DFT results

Tl2CdBrCl3 (space group Ama2, #40) by PBE -> E_form -1.04 eV per atom
MnTa3S6 (space group P6_322, #182) by r2SCAN+rVV10 -> E_form -1.29 eV per atom
LiTl2FeCl6 (space group P2_1/c, #14) by r2SCAN+U+rVV10 -> E_form -1.33 eV per atom
RbK2FeO5 (space group I4/mcm, #140) by r2SCAN -> E_form -1.41 eV per atom